{"formula": "BiNiPbO5", "sg": "C2/m, no. 12", "xc": "PBE+U", "maximum local spin moment [μB]": 1.780}
{"formula": "Al2AsSb", "sg": "R3m, no. 160", "xc": "r2SCAN meta-GGA", "mh* (harmonic average over directions) [mₑ]": 0.222}